First-principles data

harmonic transition-state theory on RPBE//rev-vdW-DF2 run on transfer of one H atom from adsorbed cyclo[CH2CHCHCHCHCH] to the Ir(100) surface to leave adsorbed C6H6 finished: lg(k_fwd/s⁻¹) at 200 °C = 7.2, lg(k_fwd/s⁻¹) at 300 °C = 8.3, lg(k_fwd/s⁻¹) at 400 °C = 9.0, base-10 logarithm of the per-site reverse rate constant in s⁻¹ at 300 °C and unit coverages = 1.8
HSE06 run on baddeleyite-type HfO2, Y_{Hf}–Cu_{i} center, charge +1, spin 1/2, about C1 symmetry, nucleus: Hf with 7 O at 2.05 to 2.20 Å and 1 Cu at 2.55 Å, 2.55 Å from the atom with the most spin finished: Voronoi atomic spin population ρ = -0.005 electrons, d-projected spin magnetization within the atom's PAW sphere = -0.004 electrons
HSE06 run on Ga-Zn-O in the amorphous phase (Ga:Zn at. ratio 1:5), interstitial H (charge 0; as H on metal; nearest metals Zn at 1.7 Å, Zn at 1.8 Å, Zn at 3.0 Å, Zn at 3.1 Å and Zn at 3.3 Å) (remark: not checked against measurements; a learned potential made the glass) finished: ½[ε(q+1/q) − ε(q/q−1)], positive if this form is never stable, counting only the hydride at -1 = 2.14 eV
r2SCAN+rVV10 run on 6-cation-layer rutile (P42/mnm) SnO2(110) slab in vacuum, 2×1 cell, bare, doped with 2 Al for Sn and 1 O vacancy per 43 Å² cell, dopants in the second cation layer (remark: this method missed its lab check) finished: segregation energy relative to the film center (negative = favorable) = 0.101 eV per Al
r2SCAN run on substitutional F on the O site in amorphous Ga-Zn-O (Ga:Zn = 1:2), at an O site originally bonded to Zn at 1.90 Å, Zn at 1.92 Å, Zn at 1.95 Å, Zn at 2.04 Å (remark: a learned potential made the glass; not checked against measurements; one site in one model) finished: Fermi level, counted upwards from the conduction band minimum, at which the ion takes two electrons and parts into a neutral O vacancy and a distant ion (charge +1) = 0.37 eV
RPBE at r2SCAN's lattice run on A-type La2O3, N_{O}–Zr_{La} center, charge 0, at a 4-fold site of O, C3v symmetry, local vibrational mode: the highest of 2, mainly a stretch of Zr-N (remark: its lab check passed, but had no case like this) finished: harmonic vibrational frequency = 714 cm-1
r2SCAN on HSE06 geometries run on 4H-SiC (space group P63mc), C on Si's site next to Cl on C's site, 4H polytype, charge +2, spin 1/2, on the hexagonal site of Si and the quasi-cubic site of C, about Cs symmetry, nucleus: Si with 4 C at 1.87 to 1.92 Å, 2.8 Å from the atom with the most spin, mean of 2 alike finished: Voronoi atomic spin population ρ = 0.010 electrons
HSE06 run on oxygen interstitial near the heterointerface of an amorphous ZrO2 film on amorphous Al2O3, 5.3 Å into the amorphous ZrO2 from interface 1, bonded to 3 Zr at charge +2, bonded to 3 Zr at charge -2 (remark: one site in one model; the defect moves or rebonds away from this site; its depth differs with its charge; this method missed its lab check) finished: Fermi-contact term A_iso for O-17, atom of highest spin density, q = +2 = -44.7 MHz
HISS run on MgO (space group Fm-3m), Hf on Mg's site, net spin 1 μB at charge +1 and 2 μB at charge 0 (remark: such values missed their lab check) finished: Franck–Condon energy EFC in final charge state +1, from the ground-state geometry of initial charge state 0 = 1.30 eV, Huang–Rhys S of the final charge state +1 after a vertical transition at the geometry of charge state 0 = 16, effective phonon energy at charge +1, +1/0 configuration coordinate = 78 meV, effective phonon energy at charge 0, +1/0 configuration coordinate = 76 meV
r2SCAN ΔSCF on r2SCAN+rVV10 geometries run on In2O3(111) (bixbyite, fluorinated, bridging F at 3.4 nm⁻²), Mo atom (in F5Mo; bonded to 5 F, and to O of the surface) of reacted MoF6 (split into F5MoO (with O from the slab, on In) and F (on In)), coverage 0.56 per nm² (remark: its lab check passed, but had no case like this; its calibration, in a metal, may not carry over; other products may be lower; less sure, as electrons probably drifted into a level that the hole pulls down; functionals disagree widely; less sure for a transition metal in a compound) finished: Mo 3d5/2 core-level binding energy (CLBE, from the surface's pre-adsorption vacuum level, aligned to one measured peak) = 239.44 eV
HSE06 run on zinc-blende AlAs, vacancy-assisted diffusion of substitutional La on Al sites, path: the lowest for long-range travel, charge -3 (remark: not checked against measurements) finished: migration barrier = 2.43 eV, migration volume ΔVm = ∂Em/∂P = -6.2 Å3, rate of change of the diffusion barrier with equibiaxial tensile strain in the (001) plane, lowest value over orientations = -27 meV/%, biaxial strain sensitivity of the activation energy for migration, (001) plane, tension positive, signed maximum over orientations = 106 meV/%, minimum strain derivative of the migration barrier over orientations, uniaxial stress along [110] (tensile strain positive) = -46 meV/%, maximum strain derivative of the migration barrier over orientations, uniaxial stress along [110] (tensile strain positive) = 112 meV/%
PBEsol ΔSCF on r2SCAN+rVV10 geometries run on bare, unpassivated (0001) surface of the α polymorph of Al2O3, C atom (bonded to 2 H, N and C; 3.3 Å above the adsorbate-free surface's top heavy atom; one of 2 alike) of intact adsorbed Ta(NtBu)(NEt2)3, coverage 0.73 per nm² (remark: not checked against measurements; partly dissociated, with a bond stretched by over 18%) finished: core-level C 1s binding-energy shift (relative to C bonded to 2 H, N and C in gaseous Ta(NtBu)(NEt2)3, a mean over 6 such atoms) = -0.07 eV
rev-vdW-DF2//r2SCAN+rVV10 run on (0001) surface of β-Si3N4, bare then rearranged, with 2.7 sites per nm² where 2 N were replaced by 3 O, reaction 2 N(surface) + 3 H2O(g) → 3 O(surface) + 2 NH3(g), 1.50 nm² cell (remark: not checked against measurements; a rebuilt layer, which a real surface needn't reach; its edge-sharing tetrahedra may be unusually reactive) finished: mean energy of reaction for raising the coverage from 2.0 per nm² to this value = -5.34 eV
r2SCAN run on In-Ga-O in the amorphous phase (In:Ga at. ratio 2:1), In atom (bonded to 6 O; 2.22 Å from the defect) at an O vacancy (charge +2; the missing O was bonded to 4 In; nearest metals In at 2.2 Å, In at 2.3 Å, In at 2.3 Å, In at 2.5 Å and In at 3.6 Å) (remark: such values missed their lab check, which had only other elements; a learned potential made the glass) finished: ¹¹⁵In quadrupole coupling C_Q (eQV_zz/h) = 214 MHz, quadrupolar asymmetry parameter ηQ = 0.67
PBEsol on r2SCAN geometries run on Ta2C (space group P-3m1, No. 164), Pd_{Ta} center (remark: not checked against measurements) finished: defect formation energy of dissolved Pd, chemical potentials fixed by bulk Pd and bulk Ta = 2.50 eV
r2SCAN run on Si (space group Fd-3m, No. 227), Ag on an interstitial site at the Frank sessile partial dislocation of interstitial type, Burgers vector 1/3⟨111⟩, line along ⟨110⟩, fault plane (111), core structure: 5/7 ring, with every atom fourfold, one defect per 15.4 Å of line finished: distance between silver and its closest atom in the bulk, charge +1 = 2.50 Å, net charge on the silver atom from Löwdin population analysis, for the bulk defect with total charge +1 = 0.88 e
LC-ωPBE run on dangling bond on Si back-bonded to one Ge, one O and one Si near the interface between SiO2 and Si0.5Ge0.5(001) strained to the Si lattice, 0.7 Å into the Si0.5Ge0.5 from interface 2, total charge 0, reaction: Si• + HF → Si-F + H (remark: one path at one site in one model; the released atom ends up bonded, not free; an end point may not be fully relaxed; more than one step, with one saddle converged; the path dips below its end; not checked against measurements) finished: barrier height for the reverse reaction = 1.31 eV
HSE06-D3(BJ)//r2SCAN+rVV10 run on α-cristobalite SiO2(101) with 4.9 Q3 silanols (single Si-OH) per nm², reaction O-SnCl* + Sb(SiMe3)3 → O-Sn(Sb(SiMe3)2)* + SiMe3Cl (ligand swap with a co-reactant; following O-H* + SnCl2 → O-SnCl* + HCl; the grafted Sn is bonded to one O and one OH of the surface), 1.63 nm² cell (remark: not checked against measurements) finished: energy barrier measured from the adsorbed state = 1.37 eV, ETS relative to separated reactants = -0.01 eV, reverse activation barrier measured from the adsorbed final state = 0.78 eV
r2SCAN run on an extra Mg atom in amorphous Si4O5N2, charge 0, mean over cells (remark: not checked against measurements; a learned potential made the glass; a lower path may be missing) finished: activation barrier for moving 10 Å from the ground-state site = 2.53 eV
HSE06 run on substitutional N on the O site in amorphous Ga-Zn-O (Ga:Zn = 2:1), at an O site originally bonded to Ga at 1.94 Å, Zn at 1.97 Å, Zn at 1.98 Å, Ga at 2.13 Å (remark: a learned potential made the glass; not checked against measurements, and a related check on crystals missed; a single hole may be bound too weakly; one site in one model; includes a lasting rearrangement of the glass) finished: (+/0) donor level below the conduction band = 1.27 eV, (+/0) donor level above the valence band = 1.82 eV
r2SCAN run on beta-Ga2O3 (space group C2/m), Au on Ga's site, on the Ga site with 6 O neighbours at a mean 2.00 Å, net spin 0 μB at charge 0 and 1 μB at charge -1 (remark: the host also self-traps holes; such energies were too low in their lab check) finished: Eem for hole capture at q = -1 (vertical, if radiative) = 1.26 eV
ωB97M-V/C-PCM//B3LYP-D4 with no outer waters run on [TeO2F4]²⁻ + 2 H⁺ + 2 e⁻ ⇌ [TeOF4]²⁻ + H2O couple in water (remark: the same calculation in ωB97M-V/SMD missed its lab check) finished: standard reduction potential E° versus the standard hydrogen electrode = 1.13 V
RPBE//rev-vdW-DF2 run on CH3CH(CH3)OH* on Rh(111) at an EtCp precoverage of 1.9 nm⁻², 1.57 nm² cell (remark: the same calculation in rev-vdW-DF2 missed its lab check on clean surfaces; the clean surface's cell may differ in width; it binds differently on the clean surface) finished: ΔΔE_ads vs. clean surface (positive = weaker binding) = 0.00 eV
HSE06 on r2SCAN+rVV10 geometries run on ZB AlN containing 25% magnesium and 25% hafnium (cation basis), stress-free, one quasi-random Al24Mg12Hf12N48 cell (remark: not checked against measurements) finished: E − Ewz = -23.8 meV per formula unit